Calculated properties

| Formula | System | Functional | Remark | Result |
|---|---|---|---|---|
| amorphous indium gallium zinc oxide with an atomic ratio of In:Ga:Zn = 2:2:1 | O atom (bonded to 2 In and 1 Ga; 1.71 Å from the defect) at interstitial H (charge +1; as a hydroxyl; nearest metals In at 2.3 Å, Ga at 2.6 Å, In at 2.6 Å, In at 2.7 Å and Ga at 2.9 Å) | HSE06 on r2SCAN geometries | such values missed their lab check; a learned potential made the glass; the sign means little, as η is near 1 | ¹⁷O NMR quadrupolar coupling parameter C_Q 4.78 MHz |
| a-GaZnO (Ga:Zn = 5:1) | O atom (bonded to 2 Ga and 1 Zn; 3.41 Å from the defect) at an O vacancy (charge 0; the missing O was bonded to 2 Ga and 2 Zn; nearest metals Zn at 1.6 Å, Ga at 1.6 Å, Zn at 2.2 Å, Ga at 2.3 Å and Ga at 3.2 Å) | HSE06 on r2SCAN geometries | such values missed their lab check; a learned potential made the glass | ¹⁷O NMR quadrupolar coupling parameter C_Q 3.45 MHz |
| a-InGaO (In:Ga = 3:1) | O atom (bonded to 3 In; 2.58 Å from the defect) at interstitial H (charge -1; as H on metal; nearest metals In at 1.8 Å, In at 1.9 Å, Ga at 3.1 Å, In at 3.2 Å and In at 3.4 Å) | HSE06 on r2SCAN geometries | such values missed their lab check; a learned potential made the glass; usually not the lowest form at this charge; includes a lasting rearrangement of the glass | ¹⁷O NMR quadrupolar coupling parameter C_Q -4.28 MHz |
| amorphous indium gallium zinc oxide with an atomic ratio of In:Ga:Zn = 1:3:6 | O atom (neighbours Ga at 1.85 Å (which has 3 O), Zn at 1.99 Å (4 O), In at 2.17 Å (5 O); 2.41 Å from the defect) at an O vacancy (charge 0; the missing O was bonded to 1 In, 2 Ga and 1 Zn; nearest metals Ga at 1.7 Å, Ga at 1.7 Å, Zn at 1.8 Å, In at 2.7 Å and Ga at 3.2 Å) | r2SCAN | such values missed their lab check; a learned potential made the glass | ¹⁷O NMR quadrupolar coupling parameter C_Q 4.55 MHz; EFG tensor asymmetry 0.72 |
| amorphous indium gallium zinc oxide with an atomic ratio of In:Ga:Zn = 3:1:2 | O atom (bonded to 1 In and 2 Ga; 2.53 Å from the defect) at interstitial H (charge -1; as H on metal; nearest metals In at 1.7 Å, Ga at 2.9 Å, In at 3.0 Å, In at 3.4 Å and In at 3.4 Å) | HSE06 on r2SCAN geometries | such values missed their lab check; a learned potential made the glass; usually not the lowest form at this charge | ¹⁷O NMR quadrupolar coupling parameter C_Q 6.41 MHz |
| amorphous indium gallium zinc oxide with an atomic ratio of In:Ga:Zn = 2:1:1 | O atom (bonded to 3 In and 1 Zn at 2.03 to 2.27 Å), quenched sample no. 6, free of defects | LAK on r2SCAN geometries | such values missed their lab check; a learned potential made the glass | ¹⁷O NMR quadrupolar coupling parameter C_Q -3.23 MHz |
| a-InZnO (In:Zn = 1:3) | O atom (bonded to 1 In and 3 Zn; 3.11 Å from the defect) at interstitial H (charge -1; as H on metal; nearest metals Zn at 1.6 Å, Zn at 1.7 Å, In at 2.7 Å, Zn at 2.7 Å and In at 2.8 Å) | HSE06 on r2SCAN geometries | such values missed their lab check; a learned potential made the glass; usually not the lowest form at this charge; the sign means little, as η is near 1 | ¹⁷O NMR quadrupolar coupling parameter C_Q 3.07 MHz |
| InGaZnO4 with an amorphous structure | O atom (bonded to 2 In and 1 Ga; 3.92 Å from the defect) at an O vacancy holding two H (charge 0; as two H on metals; the missing O was bonded to 3 In and 1 Zn; nearest metals In at 1.8 Å, Zn at 2.0 Å, In at 2.2 Å, In at 2.6 Å and Ga at 3.5 Å) | HSE06 on r2SCAN geometries | such values missed their lab check; a learned potential made the glass; includes a lasting rearrangement of the glass | ¹⁷O NMR quadrupolar coupling parameter C_Q 6.00 MHz |
| In2O3 with an amorphous structure | O atom (bonded to 3 In; 3.96 Å from the defect) at an O vacancy holding one H (charge +1; as H on metal; the missing O was bonded to 3 In; nearest metals In at 1.6 Å, In at 2.2 Å, In at 2.4 Å, In at 3.1 Å and In at 3.8 Å) | r2SCAN | such values missed their lab check; a learned potential made the glass; includes a lasting rearrangement of the glass | ¹⁷O NMR quadrupolar coupling parameter C_Q 3.47 MHz; EFG tensor asymmetry 0.38 |
| amorphous indium gallium zinc oxide with an atomic ratio of In:Ga:Zn = 3:2:1 | O atom (bonded to 2 In and 1 Ga at 1.89 to 2.18 Å), quenched sample no. 1, free of defects | HSE06 on r2SCAN geometries | such values missed their lab check; a learned potential made the glass | ¹⁷O NMR quadrupolar coupling parameter C_Q -3.01 MHz |
| amorphous In-Ga oxide (In:Ga = 2:1) | O atom (bonded to 3 In and 1 Ga; 3.13 Å from the defect) at interstitial H (charge +1; as a hydroxyl; nearest metals In at 2.6 Å, In at 2.6 Å, In at 2.9 Å, In at 3.2 Å and Ga at 3.4 Å) | HSE06 on r2SCAN geometries | such values missed their lab check; a learned potential made the glass | ¹⁷O NMR quadrupolar coupling parameter C_Q 2.45 MHz |
| amorphous indium gallium zinc oxide with an atomic ratio of In:Ga:Zn = 5:1:6 | O atom (bonded to 2 In and 2 Zn at 1.90 to 2.21 Å), quenched sample no. 4, free of defects | r2SCAN | such values missed their lab check; a learned potential made the glass | ¹⁷O NMR quadrupolar coupling parameter C_Q 1.18 MHz; EFG tensor asymmetry 0.22 |
| amorphous indium gallium zinc oxide with an atomic ratio of In:Ga:Zn = 3:1:1 | O atom (bonded to 4 In at 2.11 to 2.37 Å), quenched sample no. 3, free of defects | HSE06 on r2SCAN geometries | such values missed their lab check; a learned potential made the glass | ¹⁷O NMR quadrupolar coupling parameter C_Q 1.18 MHz |
| amorphous In-Ga-Zn oxide (In:Ga:Zn = 1:3:2) | O atom (bonded to 1 In and 2 Ga; 3.20 Å from the defect) at an O vacancy holding one H (charge +1; as H on metal; the missing O was bonded to 2 In and 1 Ga; nearest metals Ga at 1.8 Å, In at 2.1 Å, In at 2.2 Å, Ga at 3.1 Å and Ga at 3.2 Å) | HSE06 on r2SCAN geometries | such values missed their lab check; a learned potential made the glass | ¹⁷O NMR quadrupolar coupling parameter C_Q 5.68 MHz |
| amorphous indium gallium zinc oxide with an atomic ratio of In:Ga:Zn = 1:1:2 | O atom (bonded to 3 Ga; 3.79 Å from the defect) at interstitial H (charge -1; as a hydroxyl; nearest metals Ga at 2.4 Å, In at 2.7 Å, In at 2.8 Å, Zn at 3.0 Å and In at 3.0 Å) | LAK on r2SCAN geometries | such values missed their lab check; a learned potential made the glass; it may ionize in a larger cell; metals trap two of the electrons, and in HSE06 such forms are almost never as stable as charge +1; includes a lasting rearrangement of the glass | ¹⁷O NMR quadrupolar coupling parameter C_Q 5.34 MHz |
| a-GaZnO (Ga:Zn = 1:5) | O atom (bonded to 4 Zn; 3.98 Å from the defect) at an O vacancy (charge +2; the missing O was bonded to 1 Ga and 3 Zn; nearest metals Zn at 2.3 Å, Zn at 2.4 Å, Ga at 2.7 Å, Zn at 2.7 Å and Zn at 3.2 Å) | HSE06 on r2SCAN geometries | such values missed their lab check; a learned potential made the glass; the sign means little, as η is near 1 | ¹⁷O NMR quadrupolar coupling parameter C_Q 1.53 MHz |
| amorphous indium gallium zinc oxide with an atomic ratio of In:Ga:Zn = 5:1:3 | O atom (bonded to 2 In and 2 Zn; 2.83 Å from the defect) at an O vacancy holding two H (charge +2; as one H on metal and a hydroxyl; the missing O was bonded to 3 In and 1 Zn; nearest metals In at 2.1 Å, In at 2.1 Å, In at 2.6 Å, Zn at 2.7 Å and In at 3.6 Å) | HSE06 on r2SCAN geometries | such values missed their lab check; a learned potential made the glass; includes a lasting rearrangement of the glass | ¹⁷O NMR quadrupolar coupling parameter C_Q 2.63 MHz |
| amorphous indium gallium zinc oxide with an atomic ratio of In:Ga:Zn = 2:1:3 | O atom (bonded to 1 In, 1 Ga and 2 Zn; 3.16 Å from the defect) at an O vacancy holding two H (charge +2; as one H on metal and a hydroxyl; the missing O was bonded to 1 In and 3 Zn; nearest metals Zn at 1.7 Å, Zn at 2.2 Å, Zn at 2.2 Å, In at 2.5 Å and Zn at 3.0 Å) | HSE06 on r2SCAN geometries | such values missed their lab check; a learned potential made the glass | ¹⁷O NMR quadrupolar coupling parameter C_Q 2.19 MHz |
| amorphous indium gallium zinc oxide with an atomic ratio of In:Ga:Zn = 1:1:4 | O atom (bonded to 1 Ga and 3 Zn; 2.87 Å from the defect) at an O vacancy holding one H (charge +1; as H on metal; the missing O was bonded to 2 Ga and 1 Zn; nearest metals Zn at 1.9 Å, Ga at 1.9 Å, Ga at 1.9 Å, Ga at 3.2 Å and Ga at 3.4 Å) | r2SCAN | such values missed their lab check; a learned potential made the glass | ¹⁷O NMR quadrupolar coupling parameter C_Q -3.01 MHz; EFG tensor asymmetry 0.14 |
| amorphous indium gallium zinc oxide with an atomic ratio of In:Ga:Zn = 4:1:1 | O atom (bonded to 3 In and 1 Ga at 1.97 to 2.35 Å), quenched sample no. 4, free of defects | r2SCAN | such values missed their lab check; a learned potential made the glass | ¹⁷O NMR quadrupolar coupling parameter C_Q 2.30 MHz; EFG tensor asymmetry 0.40 |
| amorphous In-Ga-Zn oxide (In:Ga:Zn = 1:4:1) | O atom (bonded to 3 Ga and 1 Zn at 1.86 to 2.24 Å), defect-free, quenched sample 2 | r2SCAN | such values missed their lab check; a learned potential made the glass | ¹⁷O NMR quadrupolar coupling parameter C_Q 1.32 MHz; EFG tensor asymmetry 0.33 |
| a-InZnO (In:Zn = 1:2) | O atom (bonded to 2 In and 2 Zn; 2.88 Å from the defect) at interstitial H (charge -1; as H on metal; nearest metals Zn at 1.6 Å, In at 2.0 Å, Zn at 2.3 Å, Zn at 2.8 Å and In at 3.3 Å) | HSE06 on r2SCAN geometries | such values missed their lab check; a learned potential made the glass; usually not the lowest form at this charge | ¹⁷O NMR quadrupolar coupling parameter C_Q 4.24 MHz |
| a-InZnO (In:Zn = 5:1) | O atom (neighbours Zn at 1.99 Å (which has 4 O), In at 2.04 Å (4 O), In at 2.19 Å (6 O), In at 2.35 Å (6 O); 3.23 Å from the defect) at an O vacancy holding one H (charge +1; as H on metal; the missing O was bonded to 3 In and 1 Zn; nearest metals In at 2.0 Å, Zn at 2.5 Å, In at 2.6 Å, In at 2.8 Å and In at 3.0 Å) | r2SCAN | such values missed their lab check; a learned potential made the glass | ¹⁷O NMR quadrupolar coupling parameter C_Q -3.09 MHz; EFG tensor asymmetry 0.85 |
| amorphous In-Ga oxide (In:Ga = 1:1) | O atom (bonded to 2 In and 2 Ga; 3.01 Å from the defect) at an O vacancy holding one H (charge +1; as H on metal; the missing O was bonded to 4 In; nearest metals In at 2.2 Å, In at 2.3 Å, In at 2.4 Å, In at 2.5 Å and In at 3.7 Å) | r2SCAN | such values missed their lab check; a learned potential made the glass | ¹⁷O NMR quadrupolar coupling parameter C_Q 2.46 MHz; EFG tensor asymmetry 0.25 |